First-principles data

With HSE06 on r2SCAN geometries, we obtain for an O atom (bonded to 2 Ga and 1 Zn at 1.81 to 1.99 Å) (the lower in coupling of 2 such) in amorphous oxide of Ga and Zn in the atomic ratio 1:2 (defect-free, melt-quenched sample 1) (remark: such values missed their lab check; a learned potential made the glass) a ¹⁷O QCC (C_Q) of 5.08 MHz.